DFT results

Ti2N2S (space group P-3m1)
functional: RPA@r²SCAN
heat of formation: -1.42 eV/atom

Sn2TeMoS8 (space group P3m1)
functional: rVV10
lowest zone-center optical phonon frequency (negative if imaginary): -79.21 1/cm

Rb2Ra2SO2 (space group C2/m)
functional: HSE06 hybrid DFT
heat of formation: -1.67 eV/atom

Ta3HfV2C6 (space group P4mm)
functional: PET-OMat-S (machine-learned potential)
volume: 10.8 Å3/atom

Ti2SnN (space group R-3m)
functional: LAK
density of states within about 0.2 eV of the Fermi energy: 0.758 states/eV per atom
mean carrier speed at the Fermi energy: 3.743 10⁵ m/s

Ti2SiPTe2 (space group P-4m2)
functional: SCAN
density of states within about 0.2 eV of the Fermi energy: 0.315 states/eV per atom

Mg5HgO6 (space group P-3m1)
functional: HSE06 hybrid DFT
calculated bandgap energy: 2.66 eV

Ca2ScAg3 (space group P4/mmm)
functional: r2SCAN meta-GGA
heat of formation: -0.27 eV/atom

Al5P2As3 (space group I-4m2), external pressure of 6 GPa
functional: DFT (PBEsol)
remark: without LO-TO splitting
ω_max(Γ): 470 1/cm

CaPbSe2 (space group P4/mmm)
functional: r2SCAN meta-GGA
heat of formation: -1.49 eV/atom

LiCu2PSe4 (space group I-42m)
functional: PET-MAD-S 1.6+D3(BJ) (machine-learned potential)
heat of formation: -0.45 eV/atom

Pb4SSeTe2 (space group Pm)
functional: rVV10
lowest zone-center optical phonon frequency (negative if imaginary): 20.62 1/cm

KGeO6I (space group P312)
functional: PBEsol+D3(BJ)
calculated bandgap energy: 2.77 eV

Ba2LaZrO6 (space group C2/m)
functional: DFT (PBEsol)
density of states within about 0.2 eV of the Fermi energy: 0.972 states/eV per atom

KHg2InSe4 (space group I222)
functional: DFT (PBEsol)
lowest zone-center optical phonon frequency (negative if imaginary): 34.31 1/cm
average ε_∞: 7.013
directionally averaged long-wavelength refractive index: 2.648

In3AlAs2Sb2 (space group Pmm2), under uniaxial strain of +3% in the [010] direction
functional: GAM
volume: 33.2 Å3/atom

BaAuZn3 (space group I4mm)
functional: optB86b-vdW
density of states within about 0.2 eV of the Fermi energy: 0.587 states/eV per atom

orthorhombic copper zinc silicon sulfide
functional: TM
calculated bandgap energy: 1.45 eV
measured: band gap 2.99 eV (wurtz-stannite, indirect, E perpendicular to c, extrapolated to 0 K)

Be2CuGaSe4 (space group I-42m)
functional: r2SCAN meta-GGA
heat of formation: -0.73 eV/atom

KSrRhF6 (space group P312), under biaxial strain of +1.5% in the (11-20) plane
functional: HSE06 hybrid DFT
calculated bandgap energy: 4.50 eV

Zn4SeSPo2 (space group I-4), under uniaxial strain of +3% in the [110] direction
functional: GAM
volume: 29.0 Å3/atom

HgCd5Se2Te4 (space group P3m1)
functional: AM05
calculated bandgap energy: 0.00 eV

Nb2TaC3 (space group Immm)
functional: DFT (PBEsol)
remark: without LO-TO splitting
ω_max(Γ): 638 1/cm

Au4AgIn (space group C2/m), under uniaxial strain of -1.6% in the [001] direction
functional: HSE06 hybrid DFT
remark: without LO-TO splitting
ω_max(Γ): 153 1/cm